compound  system  functional  mean Ce charge state from Bader partitioning, positive for electron loss [e]  mean Hf charge state from Bader partitioning, positive for electron loss [e]  mean O charge state from Bader partitioning, positive for electron loss [e]
antipolar orthorhombic (Pbca) HfO2 with Ce on 12.5% of the cation sites  clamped to the polar phase's (001) plane at +2% biaxial strain, in its own lowest orientation, one quasi-random Hf28Ce4O64 cell  r2SCAN+rVV10  2.41  2.73  -1.35